According to DFT-r2SCAN, AlAu<sub>2</sub>InS<sub>4</sub> [P222<sub>1</sub>, orthorhombic] has a calculated bandgap energy of 1.01 eV.